## Ag2W2O7 [#2], O interstitial (O_i)
r2SCAN with HSE06 band edges results
unpaired electrons (charge +1): 1
unpaired electrons (charge 0): 2
unpaired electrons (charge -1): 1
unpaired electrons (charge -2): 0.00

## ZnAl2GeN4 (101) surface [#121], top layer a half layer of Zn, then N, from the bulk band edges
hybrid DFT (HSE06) results
ionization potential: 6.65 eV